RuNi4Al5 (P4/mmm), (110) surface, 8.3 Å film / DFT (PBEsol) / calculated energy gap: 0.00 eV